Simulation summary

1. HfTaC2 (R-3m): DFT-r2SCAN mean atomic volume 12 Å3/atom
2. hexagonal Fe3AlSi2 (P6/mmm, No. 191): r2SCAN+DMFT at 600 K with a fixed double counting, paramagnetic, from the conductivity under 0.5 eV effective plasma frequency ω_p from the DMFT optical spectral weight below 0.5 eV 4.46 eV